Simulation summary

[non-SCC DFTB+LJ (tight binding)] BN (Fmm2), sheet, 2 layers (remark: doubtful: it includes the strain energy of another functional's geometry): cleavage energy Ecl = 0.62 J/m^2
[r2SCAN meta-GGA] Cs2AgF4(001) slab (I4/mmm, No. 139), 7.4 Å slab (remark: doubtful: it includes the strain energy of another functional's geometry): surface energy σ = 0.12 J/m^2
[r2SCAN+rVV10] MnCrAl2O4Cl4 (Fmm2, No. 42): V/N = 15.3 Å^3/atom
[DFT (PBEsol)] Si8C5Ge3 (P-4, No. 81): lattice parameter a = 4.824 Å, lattice constant c = 9.430 Å
[r2SCAN meta-GGA] alpha-Ga2O3(0001) slab, 9.0 Å slab: valence band maximum below the vacuum level = 7.30 eV
[DFT (PBE)] ZnSiN2 (P3m1), (11-20) surface, 9.1 Å film: electron affinity = 3.94 eV
[MACE-MPA-0 (machine-learned potential)] Ni6AsP2 (P-6, No. 174): V/N = 11.6 Å^3/atom
[SevenNet-l3i5 (machine-learned potential)] HfZr2Ni3Al3 (Amm2), (010) surface, 5.9 Å film: surface energy σ = 1.74 J/m^2